## (1 1 0) Sr3Au4Cu2 surface [C2/m], 8.3 Å thick film
r2SCAN meta-GGA results
mean NN distance: 2.725 angstrom
vertical distance between the film's topmost and bottommost nuclei: 6.631 angstrom
shortest nearest-neighbor distance: 2.517 angstrom

## (10-10) Sr2CaAg3 surface [P-3m1], 9.3 Å thick film
r2SCAN meta-GGA results
mean NN distance: 3.088 angstrom
vertical distance between the film's topmost and bottommost nuclei: 8.590 angstrom
shortest nearest-neighbor distance: 2.986 angstrom

## (1 1 0) VMn2Ga surface [Fm-3m], 8.1 Å thick film
r2SCAN meta-GGA results
remark: doubtful
mean NN distance: 2.590 angstrom
vertical distance between the film's topmost and bottommost nuclei: 6.458 angstrom
shortest nearest-neighbor distance: 2.559 angstrom

## ZrPt7Ge2 [I4/mmm], (100) surface, 4.0 Å film
r2SCAN meta-GGA results
mean NN distance: 2.532 angstrom
vertical distance between the film's topmost and bottommost nuclei: 2.376 angstrom
shortest nearest-neighbor distance: 2.471 angstrom

## (11-20) YCuP surface [P-6m2], 11.7 Å thick film
r2SCAN meta-GGA results
mean NN distance: 2.476 angstrom
vertical distance between the film's topmost and bottommost nuclei: 9.813 angstrom
shortest nearest-neighbor distance: 2.240 angstrom

## (1 1 0) FeB-type TiSi surface [Pnma], 4.7 Å thick film
r2SCAN meta-GGA results
mean NN distance: 2.460 angstrom
vertical distance between the film's topmost and bottommost nuclei: 3.379 angstrom
shortest nearest-neighbor distance: 2.341 angstrom

## (0 0 1) VPt4Pd2 surface [C2/m], 12.2 Å thick film
r2SCAN meta-GGA results
mean NN distance: 2.608 angstrom
vertical distance between the film's topmost and bottommost nuclei: 10.73 angstrom
shortest nearest-neighbor distance: 2.484 angstrom

## (1 0 0) CoCu8 surface [I4/mmm], 11.3 Å thick film
r2SCAN meta-GGA results
mean NN distance: 2.479 angstrom
vertical distance between the film's topmost and bottommost nuclei: 9.924 angstrom
shortest nearest-neighbor distance: 2.454 angstrom

## HfTi2VO8, (001)-oriented slab, ~10 Å thick, indexed on the ordered crystal's axes, outermost O replaced by S
DFT (PBEsol) results
mean NN distance: 1.957 angstrom
height difference Δz between the highest and lowest atoms: 10.37 angstrom
nearest-neighbour distance from a substitution site to the rest of the slab: 2.369 angstrom

## (0 0 1) ScIrO4 surface [P21/c], 10.6 Å thick film
r2SCAN meta-GGA results
mean NN distance: 1.940 angstrom
vertical distance between the film's topmost and bottommost nuclei: 9.603 angstrom
shortest nearest-neighbor distance: 1.827 angstrom

## (0 1 0) Mg2AgInS4 surface [Cm], 8.1 Å thick film
HSE06 hybrid DFT results
mean NN distance: 2.403 angstrom
vertical distance between the film's topmost and bottommost nuclei: 6.761 angstrom
shortest nearest-neighbor distance: 2.325 angstrom

## (1 0 0) Ti2Si surface [I4/mcm], 9.1 Å thick film
r2SCAN meta-GGA results
mean NN distance: 2.540 angstrom
vertical distance between the film's topmost and bottommost nuclei: 7.667 angstrom
shortest nearest-neighbor distance: 2.459 angstrom

## VMo11 [Immm], (001) surface, 19.8 Å film
r2SCAN meta-GGA results
mean NN distance: 2.670 angstrom
vertical distance between the film's topmost and bottommost nuclei: 17.59 angstrom
shortest nearest-neighbor distance: 2.613 angstrom

## (1 1 0) In2SnBr2I2 surface [C2/m], 12.4 Å thick film
HSE06 hybrid DFT results
mean NN distance: 3.036 angstrom
vertical distance between the film's topmost and bottommost nuclei: 11.76 angstrom
shortest nearest-neighbor distance: 2.668 angstrom

## (10-10) UPtAl surface [P-62m], 11.9 Å thick film
DFT (PBEsol) results
mean NN distance: 2.690 angstrom
vertical distance between the film's topmost and bottommost nuclei: 10.63 angstrom
shortest nearest-neighbor distance: 2.588 angstrom

## MgHfZrAg, (110)-oriented slab, ≈9 Å thick, Ag → Au substitution at the outermost Ag sites
DFT (PBEsol) results
mean NN distance: 2.844 angstrom
height difference Δz between the highest and lowest atoms: 6.813 angstrom
nearest-neighbour distance from a substitution site to the rest of the slab: 2.729 angstrom

## (1 0 0) Cd2SnGeP4 surface [I-4], 5.8 Å thick film
r2SCAN meta-GGA results
mean NN distance: 2.378 angstrom
vertical distance between the film's topmost and bottommost nuclei: 5.439 angstrom
shortest nearest-neighbor distance: 2.192 angstrom

## (0001) rhombohedral In2O3 surface, 4.9 Å thick film
HSE06 hybrid DFT results
mean NN distance: 2.020 angstrom
vertical distance between the film's topmost and bottommost nuclei: 3.192 angstrom
shortest nearest-neighbor distance: 1.987 angstrom

## Pd3Zn2Al2 [R-3m], (0001) surface, 13.6 Å film
r2SCAN meta-GGA results
mean NN distance: 2.528 angstrom
vertical distance between the film's topmost and bottommost nuclei: 11.91 angstrom
shortest nearest-neighbor distance: 2.483 angstrom

## (1 0 0) Cd2Zn3S4Se surface [Imm2], 5.9 Å thick film
HSE06 hybrid DFT results
mean NN distance: 2.367 angstrom
vertical distance between the film's topmost and bottommost nuclei: 4.525 angstrom
shortest nearest-neighbor distance: 2.295 angstrom

## MgSc2Ir [Fm-3m], (110) surface, 4.7 Å film
r2SCAN meta-GGA results
mean NN distance: 2.676 angstrom
vertical distance between the film's topmost and bottommost nuclei: 2.749 angstrom
shortest nearest-neighbor distance: 2.575 angstrom

## Ca2ZnO3 [Cmc21], (100) surface, 11.2 Å film
HSE06 hybrid DFT results
mean NN distance: 2.061 angstrom
vertical distance between the film's topmost and bottommost nuclei: 9.178 angstrom
shortest nearest-neighbor distance: 1.964 angstrom

## (1 1 0) AuZnGe surface [F-43m], 6.4 Å thick film
r2SCAN meta-GGA results
mean NN distance: 2.577 angstrom
vertical distance between the film's topmost and bottommost nuclei: 4.597 angstrom
shortest nearest-neighbor distance: 2.526 angstrom

## (11-20) SrCaNF surface [R3m], 10.8 Å thick film
HSE06 hybrid DFT results
mean NN distance: 2.360 angstrom
vertical distance between the film's topmost and bottommost nuclei: 9.338 angstrom
shortest nearest-neighbor distance: 2.287 angstrom

## (0 0 1) Pd5Al2 surface [C2/c], 7.1 Å thick film
r2SCAN meta-GGA results
mean NN distance: 2.460 angstrom
vertical distance between the film's topmost and bottommost nuclei: 5.972 angstrom
shortest nearest-neighbor distance: 2.393 angstrom

## (1 1 1) Cs2UBr6 surface [Fm-3m], 6.4 Å thick film
DFT (PBEsol) results
mean NN distance: 2.959 angstrom
vertical distance between the film's topmost and bottommost nuclei: 3.157 angstrom
shortest nearest-neighbor distance: 2.753 angstrom

## (1 1 0) Zr4N surface [Cmce], 5.6 Å thick film
r2SCAN meta-GGA results
mean NN distance: 2.172 angstrom
vertical distance between the film's topmost and bottommost nuclei: 3.626 angstrom
shortest nearest-neighbor distance: 2.088 angstrom

## (1 1 0) SrCaGe surface [F-43m], 5.2 Å thick film
r2SCAN meta-GGA results
mean NN distance: 3.016 angstrom
vertical distance between the film's topmost and bottommost nuclei: 3.057 angstrom
shortest nearest-neighbor distance: 2.941 angstrom

## (1 0 0) MgLaNO surface [Pca21], 5.7 Å thick film
HSE06 hybrid DFT results
mean NN distance: 2.053 angstrom
vertical distance between the film's topmost and bottommost nuclei: 4.085 angstrom
shortest nearest-neighbor distance: 1.890 angstrom

## (1 0 0) MgPdGa surface [Pnma], 11.6 Å thick film
r2SCAN meta-GGA results
mean NN distance: 2.617 angstrom
vertical distance between the film's topmost and bottommost nuclei: 10.89 angstrom
shortest nearest-neighbor distance: 2.484 angstrom

## (1 1 0) BaVS3 surface [C2221], 22.9 Å thick film
r2SCAN meta-GGA results
mean NN distance: 2.450 angstrom
vertical distance between the film's topmost and bottommost nuclei: 21.90 angstrom
shortest nearest-neighbor distance: 2.124 angstrom

## Cs3Rb2AuBi2 [R-3m], (10-10) surface, 5.5 Å film
r2SCAN meta-GGA results
mean NN distance: 3.293 angstrom
vertical distance between the film's topmost and bottommost nuclei: 7.075 angstrom
shortest nearest-neighbor distance: 2.711 angstrom